Computed values

When Li incorporated on the Si sublattice (LiSi) in 4H-SiC (P6_3mc) (4H, Si(k) site, q = -3, defect concentration 1×10²⁰ cm⁻³, T = 300 K, RTA, free-carrier scattering neglected) is calculated with HSE06 (partly with r2SCAN force constants) + T-matrix and Boltzmann transport (remark: the same calculation in r2SCAN missed its lab check on dopants that give free carriers; the defect's scattering is probably a little low), the phonon frequency (below which 50% of the heat is carried) is 3.9 THz and the phonon mean free path (below which 50% of the heat is carried) is 940 nm.